DFT results

Within r²SCAN+rVV10, the (331) surface of TaCr2 [Fd-3m] (no spin) is found to have a surface energy of 4.01 J/m².
Within r²SCAN+rVV10, monoclinic CuAuAs₂Te₂ [P2₁/c, no. 14] is found to have a formation energy of -0.03 eV per atom.
orthorhombic ordered ZnAs₀.₅P₀.₅ [Pca2₁, no. 29] (temperature: 600, bands: hse06, carriers: electrons, doping: 19) was studied in strained cells' stresses (r²SCAN), where its longitudinal modulus, as AMSET was given it equals 145 GPa.
triclinic SrClF₅ [P-1, no. 2] was studied in PBE0, where its calculated least direct gap equals 6.77 eV, its calculated band gap with spin-orbit coupling equals 6.73 eV, its density equals 2.92 g/cm³ and its energy above competing phases equals 47 meV/atom.
triclinic HgGe₂Si₂O₇ [P-1, no. 2] (gap: HSE06, wavelength: 589, thickness: 500) was studied in r²SCAN with independent particles and HSE06's gap, where its spread of the onset of absorption between polarisations equals 0.74 eV, its absorption coefficient at 589 nm equals 0.00 per μm, its limiting solar efficiency of a film 500 nm thick equals 0.0 %, its electronic permittivity by independent particles equals 3.06 and its Abbe number equals 22.1.
Within PBEsol, the (130) surface of Hf2TiPt2AuZn3 [Cmcm] is found to have a work function of 4.35 eV.
tetragonal Fe₃Ni [P4/mmm, no. 123] was studied in r2SCAN, where its density equals 8.11 g/cm³, its energy above competing phases equals 25 meV/atom and its states at Fermi level equals 0.56 per eV per atom.
Within HSEsol, RhSiTe [P21/c] is found to have a calculated least direct gap of 1.35 eV, a calculated band gap with spin-orbit coupling of 1.00 eV, a density of 7.77 g/cm³ and an energy above competing phases of 15 meV/atom.
The (11-22) surface of Ni3N [P6322] (no spin) was studied in r2SCAN, where its surface energy equals 1.84 J/m².
Within r2SCAN, trigonal Y₄Mg₃In₁₄Sn₃N₂₄ [P3, no. 143] (remark: without scattering by electrons) is found to have a mean lattice thermal conductivity with one isotope of each element at 300 K by the Boltzmann equation in r2SCAN of 9.22 W/(m K).
Within r²SCAN+rVV10, orthorhombic Sr₂PaP₃ [Fddd, no. 70] is found to have a volume of 26.4 Å³ per atom.
Within r²SCAN+U, tetragonal Mo(SO₄)S [P4/nmm, no. 129] is found to have a formation energy of -1.32 eV per atom.
Within strained cells' levels (r²SCAN, without spin-orbit coupling), Ag2MgSnSe4 [Pc] (temperature: 300, bands: hse06, carriers: holes, doping: 19) is found to have a holes' deformation potential of 1.8 eV.
Within r2SCAN, a (1 0 1) slab of orthorhombic Hf₂O [Pnnm, no. 58] is found to have a work function of 3.47 eV.
Within TASK, monoclinic As2Se3 [P21/c] is found to have a calculated excess of the least direct gap over the band gap in TASK of 0.28 eV.
triclinic Y₃Zr₉Pt₉Au₃Sb₁₆ [P1, no. 1] was studied in HSE06, where its calculated least direct gap equals 1.06 eV and its calculated band gap with spin-orbit coupling equals 0.88 eV.
cubic AlB₃N₄ [P-43m, no. 215] was studied in HSE06, where its formation energy equals -1.03 eV per atom.
Within r²SCAN+rVV10, a (1 0 2) slab of tetragonal CuBe₂BSe₄ [I-42m, no. 121] is found to have a surface energy of 0.65 J/m².
tetragonal ordered Ga₀.₂₅Al₀.₇₅Sb [I-42m, no. 121] (temperature: 300) was studied in Boltzmann equation in r²SCAN+rVV10, where its mean lattice thermal conductivity in r2SCAN with dispersion forces at 300 K equals 40.6 W/(m K), its lattice thermal conductivity in its worst direction at 300 K by the Boltzmann equation in r2SCAN equals 39.38 W/(m K), its ratio of the best direction's lattice thermal conductivity to the worst's at 300 K by the Boltzmann equation in r2SCAN equals 1.05, its mean width of the phonons, as a share of their frequency, at 300 K by the Boltzmann equation in r2SCAN equals 0.35 % and its share of the lattice thermal conductivity that is tunnelling between modes at 300 K by the Boltzmann equation in r2SCAN equals 0.25 %.
Within r2SCAN, cubic La₂YO₄ [Fd-3m, no. 227] is found to have a formation energy of -3.36 eV per atom.
NaCaSnCl3F2 [Cm] was studied in r2SCAN, where its volume equals 25.5 Å³ per atom.
monoclinic ScTi(BO₃)₂ [P2/c, no. 13] (temperature: 300, grain: 20) was studied in r2SCAN (remark: without scattering by spins), where its lattice thermal conductivity in its best direction at 300 K by the Boltzmann equation in r2SCAN equals 13.93 W/(m K), its mean lattice thermal conductivity with one isotope of each element at 300 K by the Boltzmann equation in r2SCAN equals 13.09 W/(m K), its lattice thermal conductivity along a at 300 K by the Boltzmann equation in r2SCAN equals 13.36 W/(m K), its lattice thermal conductivity along b at 300 K by the Boltzmann equation in r2SCAN equals 12.60 W/(m K) and its lattice thermal conductivity along c at 300 K by the Boltzmann equation in r2SCAN equals 12.50 W/(m K).
Within r²SCAN+rVV10, tetragonal CdBe₄Te₅ [P-4m2, no. 115] (temperature: 300) is found to have a lattice thermal conductivity in its best direction at 300 K by the Boltzmann equation in r2SCAN of 14.08 W/(m K), a mean lattice thermal conductivity with one isotope of each element at 300 K by the Boltzmann equation in r2SCAN of 12.23 W/(m K), a share of the heat-carrying phonons' scattering that is by four-phonon collisions at 300 K by the Boltzmann equation in r2SCAN of 10.6 %, a free path beyond which half of the heat is carried at 300 K by the Boltzmann equation in r2SCAN of 55.0 nm, a lattice thermal conductivity along a at 300 K by the Boltzmann equation in r2SCAN of 14.08 W/(m K) and a lattice thermal conductivity along b at 300 K by the Boltzmann equation in r2SCAN of 14.08 W/(m K).
Within linear response in r²SCAN, tetragonal Nd₂NiRh₃Ge₄ [P-4m2, no. 115] is found to have an electron-phonon coupling λ of 0.73.